Computed values

Calculations on WNi₅Pt₆ (space group Immm) with r2SCAN+SOC yield a magnetic anisotropy constant of 0.14 MJ/m³ and a magnetic anisotropy energy of 0.047 meV per magnetic atom.
With r2SCAN+SOC, we obtain for RbFeZrS3 (space group Cmcm) a magnetic anisotropy constant of 0.13 MJ/m³, a magnetic anisotropy energy of 0.11 meV per magnetic atom, a magnetic anisotropy field of 1.3 T, a magnetic hardness parameter of 1.58 and a bound on the energy product of 13 kJ/m³.
Calculations on FeTaO4 (space group P2/c) with r2SCAN+SOC yield a magnetic anisotropy constant of 0.21 MJ/m³ and a magnetic anisotropy energy of 0.085 meV per magnetic atom.
With r2SCAN+SOC, we obtain for Sc₂MnRu₃ (space group P6₃/mmc) a magnetic anisotropy constant of 0.98 MJ/m³ and a magnetic anisotropy energy of 0.59 meV per magnetic atom.
With r2SCAN+SOC, we obtain for Fe₃Si (space group P6₃/mmc) a magnetic anisotropy constant of -1.21 MJ/m³ and a magnetic anisotropy energy of -0.12 meV per magnetic atom. In the lab, Fe3Si (D0_3 (AlFe3 type), Fm-3m) shows a magnetic anisotropy constant of 0.0108 MJ/m³ (0 K).
Calculations on IrPd₄Pt₄ (space group I4/mmm) with r2SCAN+SOC yield a magnetic anisotropy constant of -16.6 MJ/m³ and a magnetic anisotropy energy of -14 meV per magnetic atom.
Calculations on CaCu5-type YFe₅ with r2SCAN+SOC yield a magnetic anisotropy constant of -0.41 MJ/m³ and a magnetic anisotropy energy of -0.046 meV per magnetic atom.
With r2SCAN+SOC, we obtain for NbV₂Al₂ (space group C2/m) a magnetic anisotropy constant of 0.080 MJ/m³ and a magnetic anisotropy energy of 0.019 meV per magnetic atom.
With r2SCAN+SOC, we obtain for Zr2Fe3Ni (space group P63/mmc) a magnetic anisotropy constant of 0.72 MJ/m³ and a magnetic anisotropy energy of 0.13 meV per magnetic atom.
Calculations on NiPt₅ (space group Cmmm) with r2SCAN+SOC yield a magnetic anisotropy constant of 0.99 MJ/m³, a magnetic anisotropy energy of 0.54 meV per magnetic atom, a magnetic anisotropy field of 9.3 T, a magnetic hardness parameter of 4.16 and a bound on the energy product of 14 kJ/m³.
Calculations on Ba₃V₂O₃S₄ (space group P6₃) with r2SCAN+SOC yield a magnetic anisotropy constant of 0.038 MJ/m³ and a magnetic anisotropy energy of 0.063 meV per magnetic atom.
With r2SCAN+SOC, we obtain for Mn₃GeC (space group I4/mcm) a magnetic anisotropy constant of -0.11 MJ/m³ and a magnetic anisotropy energy of -0.013 meV per magnetic atom.
With r2SCAN+SOC, we obtain for MgFeRu₂C (space group P4/mmm) a magnetic anisotropy constant of -0.14 MJ/m³ and a magnetic anisotropy energy of -0.055 meV per magnetic atom.
With r2SCAN+SOC, we obtain for YCo₂As₂ (space group P4/nmm) a magnetic anisotropy constant of -0.37 MJ/m³ and a magnetic anisotropy energy of -0.18 meV per magnetic atom.
Calculations on VFe2Ni (space group P4/mmm) with r2SCAN+SOC yield a magnetic anisotropy constant of 0.69 MJ/m³, a magnetic anisotropy energy of 0.067 meV per magnetic atom, a magnetic anisotropy field of 2.4 T, a magnetic hardness parameter of 1.30 and a bound on the energy product of 102 kJ/m³.
With r2SCAN+SOC, we obtain for CrNi12Ga3 (space group P4/mmm) a magnetic anisotropy constant of -0.099 MJ/m³ and a magnetic anisotropy energy of -0.11 meV per magnetic atom.
With r2SCAN+SOC, we obtain for SrYMg₂Ni₈ (space group R3m) a magnetic anisotropy constant of -0.034 MJ/m³ and a magnetic anisotropy energy of -0.0045 meV per magnetic atom.
Calculations on Zr₆CoNi (space group I4/mmm) with r2SCAN+SOC yield a magnetic anisotropy constant of -0.099 MJ/m³ and a magnetic anisotropy energy of -0.097 meV per magnetic atom.
With r2SCAN+SOC, we obtain for ScMn2Pd8 (space group C2/m) a magnetic anisotropy constant of 0.082 MJ/m³ and a magnetic anisotropy energy of 0.043 meV per magnetic atom.
With r2SCAN+SOC, we obtain for WMoCr₁₄ (space group P4/mmm) a magnetic anisotropy constant of -0.12 MJ/m³ and a magnetic anisotropy energy of -0.012 meV per magnetic atom.
Calculations on VS (space group P63/mmc) with r2SCAN+SOC yield a magnetic anisotropy constant of -0.20 MJ/m³ and a magnetic anisotropy energy of -0.040 meV per magnetic atom.
With r2SCAN+SOC, we obtain for Hf₅MnRu₄ (space group P4/mmm) a magnetic anisotropy constant of 0.12 MJ/m³ and a magnetic anisotropy energy of 0.13 meV per magnetic atom.
Calculations on Cr₃Ir₅ (space group Amm2) with r2SCAN+SOC yield a magnetic anisotropy constant of 0.82 MJ/m³ and a magnetic anisotropy energy of 0.19 meV per magnetic atom.
Calculations on YFe₂Si₃ (space group Cmcm) with r2SCAN+SOC yield a magnetic anisotropy constant of 0.078 MJ/m³ and a magnetic anisotropy energy of 0.021 meV per magnetic atom.